Calculated properties

| crystal | space group | theory | remark | formation energy [eV/atom] |
|---|---|---|---|---|
| Au2AsPSe8 | C2, #5 | PBEsol | - | 0.02 |
| Zn2AuTi | P4/mmm, #123 | PBEsol | - | -0.25 |
| Zn4CdSSe4 | R3m, #160 | GAM | - | -0.54 |
| CuScSrTe3 | P21/m, #11 | PET-OMat-S (machine-learned potential) | - | -1.12 |
| Fr3At2IBr3Cl3 | Cm, #8 | r²SCAN | - | -1.35 |
| kesterite CdCu2GeSe4 | - | SCAN | doubtful: it includes the strain energy of another functional's geometry | -0.36 |
| RhLaTe | F-43m, #216 | SCAN | doubtful: it includes the strain energy of another functional's geometry | -1.26 |
| In2Cu2Ni2TiZr | P-4m2, #115 | PBEsol | - | -0.33 |
| ordered In0.8Ga0.2P | I-4, #82 | LDA | - | -0.26 |
| Cs2Rb2BeAs2 | R-3m | BEEF-vdW | - | -0.41 |
| Nb3WSe4Te4 | P3m1, #156 | r²SCAN | doubtful: it includes the strain energy of another functional's geometry | -0.59 |
| HfGe2 | Fddd, #70 | r²SCAN | - | -0.43 |
| In2CaO4 | Fd-3m, #227 | LDA | doubtful: it includes the strain energy of another functional's geometry | -2.33 |
| NbTaSi3C5 | P3m1, #156 | r2SCAN+SOC | - | -0.05 |
| RuCuCaSi2 | I-4m2, #119 | r²SCAN | - | -0.55 |
| AuZrGe | P-6m2, #187 | PET-OMAD-S (machine-learned potential) | - | -0.60 |
| W2Nb3 | R-3m, #166 | HSE06 | - | -0.05 |
| Au2LaRbBr6 | R3, #146 | AM05 | doubtful: it includes the strain energy of another functional's geometry | -1.05 |
| PtRhAl2 | I-4m2 | r2SCAN+rVV10 | - | -0.89 |
| ZnHgPb4Te6 | P3m1, #156 | optB88-vdW | doubtful: it includes the strain energy of another functional's geometry | -0.18 |
| InAu3 | P63/mmc, #194 | PET-MAD-S 1.6 (machine-learned potential) | - | -0.12 |
| SnCd4Te5 | R-3m, #166 | BLYP | doubtful: it includes the strain energy of another functional's geometry | -0.24 |
| KCs2F3 | I4/mmm | r²SCAN | - | -2.56 |
| TiHf2Te6 | C2/m, #12 | rev-vdW-DF2 | - | -0.82 |